{"formula": "K2HgZn2SnTe6", "sg": "C2/c", "xc": "r2SCAN+rVV10", "formation enthalpy [eV per atom]": -0.6}
{"formula": "triclinic TeSe2", "sg": "P-1, no. 2", "xc": "r2SCAN+rVV10", "energy relative to the most stable decomposition products [meV/atom]": 18}
{"formula": "monoclinic PtPHS (110) surface", "sg": "Pc, no. 7", "xc": "r2SCAN meta-GGA", "remark": "may be polar", "surface energy γ [J/m2]": 0.7}
{"formula": "rhombohedral MgHf(BO3)2", "sg": "R-3, no. 148", "xc": "r2SCAN+rVV10", "cell volume per atom [Å3/atom]": 10}
{"formula": "monoclinic GeAs2Te4", "sg": "Cm, no. 8", "xc": "HSE06 hybrid DFT", "calculated band gap [eV]": 0.5}
{"formula": "trigonal Li2Ba3Zr(PO4)4", "sg": "P-3, no. 147", "xc": "DFT (PBEsol)", "formation enthalpy [eV per atom]": -2.8}
{"formula": "orthorhombic Ti2AlGe3", "sg": "Amm2, no. 38", "xc": "r2SCAN meta-GGA", "bulk modulus K [GPa]": 120}
{"formula": "hexagonal BF3", "sg": "P6_3/m, no. 176", "xc": "a learned potential, harmonic, on a structure that the potential relaxed and DFT didn't", "lowest Γ-point optical phonon frequency from a machine-learned potential (negative if imaginary) [cm⁻¹]": 41, "ML-potential frequency of the top Gamma-point phonon excluding the LO shift [cm⁻¹]": 1452, "lowest cell-doubling zone-boundary phonon frequency (MLIP, imaginary modes shown as negative) [cm⁻¹]": 31, "MLIP minimum phonon frequency ω_min (negative if imaginary, otherwise 0) [cm⁻¹]": 0, "MLIP maximum phonon frequency [cm⁻¹]": 1539, "MLIP-predicted mean phonon wavenumber [cm⁻¹]": 493}
{"formula": "RbSnF3", "sg": "Pnma", "xc": "r2SCAN meta-GGA", "bulk modulus K [GPa]": 17}
{"formula": "tetragonal CoFeVO4", "sg": "P4_1, no. 76", "xc": "r2SCAN+U", "density ρ [g/cm³]": 5.15, "energy relative to the most stable decomposition products [meV/atom]": 6}
{"formula": "Zr6MnCo12ZnAl6", "sg": "R-3", "case": "double counting: fixed, bands: r2scan, kelvin: 600", "xc": "r2SCAN+DMFT at 600 K with a fixed double counting", "remark": "with mostly assumed scattering", "DMFT-calculated S²/ρ in the PM phase at 600 K [μW/(cm K²)]": 0.5, "electronic thermal conductivity κe in the paramagnetic state at 600 K from DMFT [W/(m K)]": 5.2}
{"formula": "tetragonal ordered Sn0.25Ge0.25Si0.5 (116) surface", "sg": "I-42d, no. 122", "xc": "r2SCAN meta-GGA", "remark": "may be polar", "surface energy γ [J/m2]": 1.1}